Computed values

formula; symmetry; method; remark; result
Ge3SeS2; Ima2; r2SCAN+rVV10; -; "density 4.516 g/cm³; mean distance to the nearest neighbour 2.427 Å; lattice constant a 7.293 Å; lattice constant b 8.909 Å; lattice constant c 8.171 Å; mean distance from S to its 3 nearest neighbours 2.468 Å"
orthorhombic Mg₄SeTe₃; #38; DFT (r2SCAN); -; "density 3.661 g/cm³; mean distance to the nearest neighbour 2.690 Å; lattice constant a 4.475 Å; lattice constant b 8.959 Å; lattice constant c 12.65 Å; mean distance from Mg to its 4 nearest neighbours 2.743 Å"
monoclinic lead strontium calcium telluride (Pb₂SrCaTe₄); #10; DFT (r2SCAN); -; "density 6.186 g/cm³; mean distance to the nearest neighbour 3.262 Å; lattice constant a 8.023 Å; lattice constant b 4.633 Å; lattice constant c 8.056 Å; β of the conventional cell 109.4 °"
rhombohedral potassium rubidium cadmium phosphide (K₃RbCdP₂); #160; DFT (r2SCAN); -; "density 2.397 g/cm³; mean distance to the nearest neighbour 2.952 Å; lattice constant a 5.727 Å; lattice constant c 27.59 Å; mean distance from Rb to its 9 nearest neighbours 3.688 Å; mean distance from K to its 9 nearest neighbours 3.645 Å"
monoclinic intermetallic Ti₂CuNiAl₁₀; #6; DFT (PBEsol); -; "density 3.780 g/cm³; mean distance to the nearest neighbour 2.686 Å; lattice constant a 4.894 Å; lattice constant b 2.789 Å; lattice constant c 15.78 Å; β of the conventional cell 95.73 °"
monoclinic FeCoPd₂Mn₂Ni₂; #10; DFT (PBEsol); doubtful; "density 9.678 g/cm³; mean distance to the nearest neighbour 2.475 Å; lattice constant a 4.453 Å; lattice constant b 2.594 Å; lattice constant c 16.55 Å; β of the conventional cell 95.03 °"
CuGaSi2O6; R3; DFT (r2SCAN); -; "density 5.324 g/cm³; mean distance to the nearest neighbour 1.807 Å; lattice constant a 4.753 Å; lattice constant c 13.65 Å; mean distance from Si to its 6 nearest neighbours 1.795 Å"
orthorhombic intermetallic La₈Ga₆AlTl; #42; DFT (r2SCAN); -; "density 6.311 g/cm³; mean distance to the nearest neighbour 2.959 Å; lattice constant a 8.624 Å; lattice constant b 9.319 Å; lattice constant c 23.06 Å; mean distance from Al to its 2 nearest neighbours 2.617 Å"